Simulation summary

WGeSi [I4mm], (100) surface, 9.9 Å film by PBE → density of states within about 0.2 eV of the Fermi level 0.586 states/eV per atom
Pd₄Se [#114], (001) face, 11.3 Å slab by PBEsol → density of states within about 0.2 eV of the Fermi level 0.636 states/eV per atom
rock-salt ScN [Fm-3m] by PBEsol → density of states within about 0.2 eV of the Fermi level 0.026 states/eV per atom
rock-salt LaTe [#225], (001) face, 16.2 Å slab by PBE+SOC → density of states within about 0.2 eV of the Fermi level 0.664 states/eV per atom
IrNiGeSi [#25], (110) face, 9.1 Å slab by r2SCAN+rVV10 → density of states within about 0.2 eV of the Fermi level 0.339 states/eV per atom
Co₂P [#62], (001) face, 6.5 Å slab by PBE+rVV10L → density of states within about 0.2 eV of the Fermi level 1.347 states/eV per atom
C14 Mg₂Y, (101̄0) face, 10.4 Å slab by PBE → density of states within about 0.2 eV of the Fermi level 1.031 states/eV per atom
NiAl₅ [#12], (100) face, 13.3 Å slab by LDA → density of states within about 0.2 eV of the Fermi level 0.434 states/eV per atom
Zr4TiC5 [C2/m], (100) surface, 14.2 Å film by r2SCAN → density of states within about 0.2 eV of the Fermi level 0.338 states/eV per atom
NbWS₄ [#8], two-dimensional (2D) nanosheet, 2L by LDA → density of states within about 0.2 eV of the Fermi level 0.495 states/eV per atom
CsYAg₈ [#12] by LDA (remark: doubtful) → density of states within about 0.2 eV of the Fermi level 0.371 states/eV per atom
HfWN₂ [#187], (112̄0) face, 7.3 Å slab by PBE → density of states within about 0.2 eV of the Fermi level 0.546 states/eV per atom